DFT results

formula; space group; case; theory; remark; formation energy per atom [eV/atom]
Ga6AlBP4Sb4; #8; -; DFT (PBEsol); -; -0.1
Sb2SSeTe; #8; sheet, thickness 1 layer; r2SCAN+D4; doubtful: it includes the strain energy of another functional's geometry; -0.2
In5P4As; #166; -; hybrid DFT (HSE06); doubtful: it includes the strain energy of another functional's geometry; 0.0
MnNiSn; F-43m; -; r2SCAN+rVV10; -; -0.2
ScGe3; #194; -; DFT (PBEsol); -; -0.3
MgSc3Ru2; #123; -; DFT (LDA); doubtful: it includes the strain energy of another functional's geometry; -0.4
Co3RuNi2Ga6; #107; -; TM; doubtful: it includes the strain energy of another functional's geometry; -0.4
La3Ga6Si5Ge; #146; -; hybrid DFT (HSE06); -; -0.4
SrMnSi; #129; -; DFT (PBEsol); -; -0.3
Hf3PtS4Te4; #10; sheet, thickness 1 layer; rVV10; -; -0.8
VMo4Ir5; #123; -; PET-OMAD-S (machine-learned potential); -; -0.3
In2GaTe2Se; #107; -; DFT (r2SCAN); -; -0.4